At the r2SCAN + T-matrix level, tungsten at the indium position in rhombohedral IGZO [R3m] (ordered cell, defect charge +2, 1 unpaired spin) (remark: not checked against measurements; the defect's scattering is probably a little low; a charged defect's resonance can depend on the cell's size; leaves out scattering by the defect's spin or reorientation; the change in the bonds probably reaches beyond the atoms calculated; the real, disordered material conducts heat much less well) shows a lowest-lying phonon scattering resonance frequency, phase-shift derived, sharp or broad of 2.1 THz.
At the HSE06 (partly with r2SCAN force constants) + T-matrix level, zirconium at the gallium position in gallium monoarsenide (neutral charge state with 1 unpaired electron) (remark: not checked against measurements; leaves out scattering by the defect's spin or reorientation; from a small supercell, whose images affect the defect strongly) shows a lowest-lying phonon scattering resonance frequency, phase-shift derived, sharp or broad of 1.7 THz.
According to PBEsol (partly with r2SCAN force constants) + T-matrix, nickel at the tin position in cassiterite (tin(IV) oxide) (neutral charge state) (remark: not checked against measurements) has a lowest-lying phonon scattering resonance frequency, phase-shift derived, sharp or broad of 4.2 THz.
According to r2SCAN + T-matrix, interstitial Cu in diamond cubic Si [Fd-3m] (neutral, 1 unpaired electron) (remark: not checked against measurements; leaves out scattering by the defect's spin or reorientation; sensitive to a small gap between the defect's levels) has a lowest-lying phonon scattering resonance frequency, phase-shift derived, sharp or broad of 1.9 THz.
According to PBEsol (partly with r2SCAN force constants) + T-matrix, iron at an interstitial site in monoclinic hafnium(IV) oxide (+2 charge state with 2 unpaired e⁻) (remark: not checked against measurements; the defect's scattering is probably a little low; a charged defect's resonance can depend on the cell's size; leaves out scattering by the defect's spin or reorientation; the host's anharmonic force constants fit less well than usual; sensitive to a small gap between the defect's levels) has a lowest-lying phonon scattering resonance frequency, phase-shift derived, sharp or broad of 4.6 THz.
At the PBEsol (partly with r2SCAN force constants) + T-matrix level, nitrogen at the germanium position in zinc-blende GeSi [F-43m] (ordered structure, neutral defect with 1 unpaired electron, N relaxed off-site) (remark: not checked against measurements; leaves out scattering by the defect's spin or reorientation; from a small supercell, whose images affect the defect strongly; the real, disordered material conducts heat much less well) shows a lowest-lying phonon scattering resonance frequency, phase-shift derived, sharp or broad of 4.4 THz.
According to r2SCAN + T-matrix, tantalum at an interstitial site in zinc-blende carborundum (defect charge of +3) (remark: not checked against measurements; the defect's scattering is probably a little low; a charged defect's resonance can depend on the cell's size) has a lowest-lying phonon scattering resonance frequency, phase-shift derived, sharp or broad of 2.9 THz.
At the HSE06 (partly with r2SCAN force constants) + T-matrix level, phosphorus at the beryllium position in wurtzite beryllium monoxide [P63mc] (defect charge of +3) (remark: not checked against measurements; the defect's scattering is probably a little low; a charged defect's resonance can depend on the cell's size; from a small supercell, whose images affect the defect strongly; the force constants are rough) shows a lowest-lying phonon scattering resonance frequency, phase-shift derived, sharp or broad of 7.9 THz.